Computed values

DFT (PBE) predicts that tetragonal Fe4 Ge16 Rb3 (I4/mmm, No. 139) has an average volume per atom of 20.6 Å3/atom. DFT (PBE) gives triclinic Mg2 N5 P3 Si4 Zn2 (P1, No. 1) (-1% uniaxial strain along [100]) an average volume per atom of 13.8 Å3/atom.